Calculated properties

monoclinic HfO2(-111) with hydroxyl coverages of 2.3 OH/nm² (terminal) and 2.3 OH/nm² (bridging), reaction O-H* + HfCp(NMe2)3 → O-Hf(C5H5)(NMe2)2* + HNMe2 (first ligand exchange), 1.31 nm² cell by r²SCAN+rVV10 → Bader atomic charge Q(H) of the reacting atom in the transition-state structure 0.57 e, Bader atomic charge Q(Hf) of the reacting atom in the transition-state structure 2.56 e, Bader atomic charge Q(N) of the reacting atom in the transition-state structure -1.22 e
amorphous Si3N4 with 4.3 NH2 and 4.3 NH per nm², reaction N-H* + Ti(NMe2)4 → N-Ti(NMe2)3* + HNMe2 (Ti(NMe2)4 = tetrakis(dimethylamido)titanium), 1.16 nm² cell by r²SCAN+rVV10 (remark: one patch of a glass that a learned potential made; the slab has a lower form) → Bader atomic charge of the H atom taking part in the reaction, at the transition state 0.48 e, Bader atomic charge of the Ti atom taking part in the reaction, at the transition state 2.08 e